DFT results

formula & system & method & remark & hafnium 4f7/2 core-electron binding energy shift (ΔCEBE) from the same level in the substrate [eV] \\
\hline
hydroxylated m-HfO$_2$($\bar{1}$11) slab with 2.3 singly coordinated and 2.3 bridge-bonded OH groups per nm² of surface & surface Hf atom (bonded to 6 O, and to F of the adsorbate; 1.6 Å below the adsorbate-free surface's top heavy atom; one of 2 alike) beside intact adsorbed ClF3, coverage 0.76 per nm² & HSE06 ΔSCF on r2SCAN+rVV10 geometries & its lab check passed, but had no case like this; partly dissociated, with a bond stretched by over 18%; at best metastable, as a reacted form is lower; less sure for a transition metal in a compound & 0.24 \\